compound	case	functional	remark	segregation energy from a substitutional site in bulk RuAl (negative if bound) [eV]
Co substituting for Ru at the coincidence interface of RuAl(110) with Si-terminated 3C-SiC(111)	on the highest-compression Ru site, 1 solute per 1.64 nm², 13:20 surface-cell ratio, 16.1° in-plane rotation, SiC under 0.8% and -1.3% strain	r2SCAN meta-GGA	not checked against measurements; an idealized interface, with no sites tried inside the SiC	-0.07
Mn substituting for Al at the Σ5 (210)[001] symmetric tilt grain boundary in CsCl-type RuAl	substituting on the most compressed Al site, one solute atom per 1.19 nm²	r2SCAN meta-GGA	not checked against measurements	0.61